First-principles data

[r2SCAN+rVV10] Ge1 Rb1 S3 Y1 [P21/m]: calculated band gap = 1.37 eV
[DFT-HSE06] O13 Te5 Tm2 [P-1] (remark: 4f levels left out): calculated band gap = 4.16 eV